Simulation summary

## AuGaS2 in R3m, sheet, 4 layers
PBEsol+D3(BJ) results
electronic DOS in a window of about ±0.2 eV centered on the Fermi energy: 0.241 states/eV per atom